Simulation summary

Crystal & Symmetry & Theory & Mean Bader basin volume (Ba) [Å³] & Mean Bader basin volume (La) [Å³] & Mean Bader basin volume (Te) [Å³] & Mean Bader basin volume (O) [Å³] \\
\hline
BaLa$_2$(TeO$_6$)(O$_2$) & P$\bar{1}$, no. 2 & DFT (r2SCAN) & 26.7 & 19.8 & 8.4 & 16.8 \\